DFT results

Calculations on Cs4Mg2Cd2As3P (Fmm2) with DFT (PBEsol) yield a harmonic average of the effective mass of holes over crystal directions of 0.509 m_e and a ΔH_mix relative to Cs2MgCdP2 (P-4m2) and Cs2MgCdAs2 (P-4m2) of 1.600 meV/atom.
Calculations on NaGaGeSe3S (P1) with DFT (r2SCAN) yield a harmonic average of the effective mass of holes over crystal directions of 0.779 m_e, a largest normal-mode wavenumber at the simulation cell's Brillouin-zone center of 374.1 1/cm and a ΔH_mix relative to NaGaGeS4 (I-4) and NaGaGeSe4 (I-4) of 0.157 meV/atom.
With DFT (PBEsol), we obtain for AlB2N3 (P63mc) (at 12 GPa) (remark: without LO-TO splitting) a maximum zone-center phonon frequency (no LO-TO splitting) of 1278 1/cm.
With hybrid DFT (HSE06), we obtain for monoclinic TaNbPt2Au8 (C2/m) (constrained to the TaNbPt2Pd8 lattice) a near-Fermi-level density of states (DOS, window half-width ≈ 0.4 eV) of 0.460 states/eV per atom.
With hybrid DFT (HSE06), we obtain for Ti2As3S (P4mm) (remark: doubtful) a near-Fermi-level density of states (DOS, window half-width ≈ 0.2 eV) of 0.220 states/eV per atom.
With LDA (VWN), we obtain for trigonal TlSbTeO6 (P312) (ε_biax = +2% in the (0001) plane) a calculated direct band gap of 1.580 eV.
Calculations on SbAsN6 (R3) (+1.5% uniaxial strain along [11-20]) with PET-OMAD-S (machine-learned potential) yield a V/N of 11.8 Å³/atom.
With hybrid DFT (HSE06), we obtain for MgHg2Te3 (Imm2) (at 4 GPa) a V/N of 32.0 Å³/atom.